DFT results

HSE06 predicts that PtIrCaSi2 (P4/nmm) has a density of electronic states g(E) within roughly 0.4 eV on either side of the Fermi level of 0.294 states/eV per atom.

PBEsol predicts that a neutral N interstitial in MgCu5 (R32) (24-atom cell) has a density of electronic states g(E) within roughly 0.4 eV on either side of the Fermi level of 0.308 states/eV per atom.

HSE06 predicts that a neutral Zn vacancy in BaMgAu2Zn2 (C2/m) (24-atom cell) has a density of electronic states g(E) within roughly 0.4 eV on either side of the Fermi level of 0.377 states/eV per atom.

PBEsol gives NbPd14Au (P4/mmm) a density of electronic states g(E) within roughly 0.4 eV on either side of the Fermi level of 1.115 states/eV per atom.

r2SCAN+rVV10 predicts that AlAuY (Pnma) has a density of electronic states g(E) within roughly 0.4 eV on either side of the Fermi level of 0.465 states/eV per atom.

PBEsol gives a Bi-on-Nb substitution (Bi_Nb) in AlRu2Nb (Fm-3m) (12.5% Bi) a density of electronic states g(E) within roughly 0.4 eV on either side of the Fermi level of 0.115 states/eV per atom.

HSE06 gives RuTiSrBaO6 (F-43m) a density of electronic states g(E) within roughly 0.4 eV on either side of the Fermi level of 0.174 states/eV per atom, a spin polarization near EF of -100 % and a highest spin magnetic moment among all atomic sites of 1.299 μB.

PBEsol gives a neutral Ge antisite on the Ru site (Ge_Ru) in Co3RuGe3Si (R3) (32-atom cell) a density of electronic states g(E) within roughly 0.4 eV on either side of the Fermi level of 0.484 states/eV per atom, a net spin magnetic moment per cell of 0.000 μB and a highest spin magnetic moment among all atomic sites of 0.000 μB.

LDA gives In substituting for Sn in TiSnS4 (Pnc2) (1 in 4) a density of electronic states g(E) within roughly 0.4 eV on either side of the Fermi level of 0.390 states/eV per atom.

HSE06 gives a neutral Zn-on-Ga antisite in Mg3ZnGa4 (P-1) (32-atom cell) a density of electronic states g(E) within roughly 0.4 eV on either side of the Fermi level of 0.294 states/eV per atom.

PBEsol predicts that Al4Cu2Rh (Cmmm) has a density of electronic states g(E) within roughly 0.4 eV on either side of the Fermi level of 0.231 states/eV per atom.

vdW-DF-cx gives an Al-on-Co substitution (Al_Co) (6-fold site) in Co7Hf4Si6 (Im-3m) (1 in 14) a density of electronic states g(E) within roughly 0.4 eV on either side of the Fermi level of 0.580 states/eV per atom.

r2SCAN+rVV10 predicts that a Hf-on-Nb substitution (Hf_Nb) (site 5 of 7) in Pd3Nb13 (Amm2) (1 in 26) has a density of electronic states g(E) within roughly 0.4 eV on either side of the Fermi level of 0.862 states/eV per atom.

r²SCAN predicts that a neutral Mg antisite on the Ti site (Mg_Ti) in Pt2Ti2Mg (P4/mbm) (30-atom cell) has a density of electronic states g(E) within roughly 0.4 eV on either side of the Fermi level of 0.651 states/eV per atom.

r2SCAN-L gives an Ag-on-Pt substitution (Ag_Pt) in CoPtO2 delafossite (1 in 7) (remark: doubtful: the average over energy may be far from the value at the Fermi level itself, and can even change the other way) a density of electronic states g(E) within roughly 0.4 eV on either side of the Fermi level of 0.184 states/eV per atom.

PBEsol predicts that Zn3Pd2Sc (P6/mmm) has a density of electronic states g(E) within roughly 0.4 eV on either side of the Fermi level of 0.542 states/eV per atom.

optB86b-vdW predicts that a Sn-on-Ga substitution (Sn_Ga) in rock salt GaTe (Fm-3m) (1 in 27) (remark: doubtful) has a density of electronic states g(E) within roughly 0.4 eV on either side of the Fermi level of 0.488 states/eV per atom.

HISS predicts that Ti4Co7Ge6 (Im-3m) has a density of electronic states g(E) within roughly 0.4 eV on either side of the Fermi level of 0.630 states/eV per atom.

LDA predicts that Au substituting for Ta in TaCr2 (Fd-3m) (1 in 8) has a density of electronic states g(E) within roughly 0.4 eV on either side of the Fermi level of 0.982 states/eV per atom.

PBEsol gives a Pd-on-Cu substitution (Pd_Cu) in CuRhIrSi (F-43m) (1 in 8) a density of electronic states g(E) within roughly 0.4 eV on either side of the Fermi level of 0.526 states/eV per atom.

AM05 predicts that Pd4Pt27Al (Pm-3m) has a density of electronic states g(E) within roughly 0.4 eV on either side of the Fermi level of 1.405 states/eV per atom.

r2SCAN+rVV10 gives In2Cu2Pd2TiZr (P-4m2) a density of electronic states g(E) within roughly 0.4 eV on either side of the Fermi level of 0.434 states/eV per atom.

PBEsol gives a neutral W vacancy (site 2 of 3) in TaW5Mo4 (P4/mmm) (40-atom cell) a density of electronic states g(E) within roughly 0.4 eV on either side of the Fermi level of 0.572 states/eV per atom.

PBEsol gives TaTiWMo5 (P42/mmc) a density of electronic states g(E) within roughly 0.4 eV on either side of the Fermi level of 0.639 states/eV per atom, a G_VRH of 105.6 GPa, an E_VRH of 278.6 GPa, a c11 of 440.8 GPa, a c12 of 161.7 GPa and a c13 of 163.5 GPa.